Calculated properties

* BaNbO3(100) [Pm-3m]/Cu2ZnSiTe4(001) [I-42m] interface: r2SCAN+rVV10 (remark: this method failed a lab check: work of separation) separation work 1.07 J m-2
* NiSi2(110) [Fm-3m]/VN(100) [Fm-3m] interface: r2SCAN+rVV10 separation work 1.27 J m-2, minimum interfacial distance 1.80 Å, ΔΦ (NiSi2 relative to VN) 0.92 eV
* W(110)/PdCoO2(01−12) (delafossite structure) interface: r2SCAN+rVV10 (remark: this method failed its lab check) ideal work of separation (W_sep) 3.75 J m-2, effective work of adhesion min(W_sep, 2γ_metal) 3.75 J m-2, contact angle 92 deg
* Ir(001)/HfO2(110) (polar orthorhombic hafnia structure) interface: r2SCAN+rVV10 (remark: this method failed a lab check: a work of adhesion's change between two substrates) ideal work of separation (W_sep) 2.20 J m-2, effective work of adhesion min(W_sep, 2γ_metal) 2.20 J m-2, contact angle 112 deg